W3Mo5N8 (space group Pmm2), Pmm2 order with 44% unlike pairs by r2SCAN+SOC (remark: doubtful: it includes the strain energy of another functional's geometry) → energy per atom referenced to the Pm atomic arrangement -0.109 meV/atom
MgZn3O4 (space group Cm), Cm order with 46% unlike pairs by RPBE (remark: doubtful: it includes the strain energy of another functional's geometry) → energy per atom referenced to the Pm atomic arrangement -0.240 meV/atom
ordered PbS0.375Se0.625 (space group P2/m, no. 10) by PBEsol → energy per atom referenced to the Pm atomic arrangement -2.277 meV/atom
ordered InSe0.5S0.5 (space group Pnma, no. 62) by r2SCAN+rVV10 (remark: doubtful: it includes the strain energy of another functional's geometry) → energy per atom referenced to the Pm atomic arrangement 0.584 meV/atom
ordered PtS0.5Se1.5 (space group P-1, no. 2) by LDA (remark: doubtful: it includes the strain energy of another functional's geometry) → energy per atom referenced to the Pm atomic arrangement 0.202 meV/atom
ordered Ga0.5Al0.5N (space group Cm, no. 8) by PBE → energy per atom referenced to the Pm atomic arrangement -3.590 meV/atom
AlGaAs2 (space group Pmc21) by HSE06 (remark: doubtful: it includes the strain energy of another functional's geometry) → energy per atom referenced to the Pm atomic arrangement 0.660 meV/atom
CHf2N (space group P2/m, no. 10) by SevenNet-l3i5 (machine-learned potential) → energy per atom referenced to the Pm atomic arrangement 0.669 meV/atom
CaO6PbTiZr (space group Aem2, no. 39) by HSE06 (remark: doubtful: it includes the strain energy of another functional's geometry) → energy per atom referenced to the Pm atomic arrangement 4.757 meV/atom